First-principles data

Ge3O4 in Pbam by PBEsol → mean atomic volume 12.9 Å3/atom
Fe2 Mn3 Pt1 in #156 by PBEsol+DMFT (remark: not the ground state) → computed band gap 0.00 eV
Bi1 K1 S1 Te1 in #160 by LDA → E_f -0.81 eV per atom
BGO (Bi4Ge3O12) in #139, ε = +4.5% along [110], all other strain components zero by rev-vdW-DF2 → optical absorption threshold at 10 per micron 3.346 eV, reflectivity at 589 nm 23.09 %, optical constant n at 589 nm 2.848, extinction coefficient at 589 nm 0.079, optical constant n at 193 nm 2.296, extinction coefficient at 193 nm 2.147; vs lab value: unstrained Bi4Ge3O12 (eulytine, I-43d): refractive index = 2.07 (single crystal, 298 K)
O4 Ti1 V1 in #109, uniaxial strain ∥ [100]: +1% by r²SCAN → density of electronic states g(E) within roughly 0.4 eV on either side of the Fermi level 0.276 states/eV per atom, spin polarisation in the vicinity of the Fermi level 99.75 %, highest spin magnetic moment among all atomic sites 1.124 Bohr magnetons, σ_uniaxial (tensile > 0) 3.342 GPa
Ge1 Si3 Ta3 Zr1 in #6 by PBEsol → mean atomic volume 15.8 Å3/atom
Co1 Cu1 Sr1 Zn1 in #160 by vdW-DF-cx (remark: doubtful: it includes the strain energy of another functional's geometry) → E_f 0.05 eV per atom
Gd2S3-type yttrium(III) oxide, (001) plane strained biaxially by +1.6%, remaining dimensions unchanged by PET-MAD-S 1.6 (machine-learned potential) → E_strained − E_unstrained 7.340 meV atom⁻¹, mean in-plane stress (negative in compression) 5.453 GPa